DFT results

Crystal & Case & Functional & Remark & Initial-state ΔBE(Ga 1s) vs. the Ga mean in the defect-free film [eV] \\
\hline
low-density amorphous structure of InGaZnO$_{4}$ at 5.53 grams per cubic centimetre & Ga atom (neighbours O at 1.81, 1.84, 1.86 and 1.87 Å; nearest metal Zn at 2.88 Å), melt-quench model no. 4, without defects & DFT-r2SCAN & not checked against measurements; a learned potential made the glass & -0.34 \\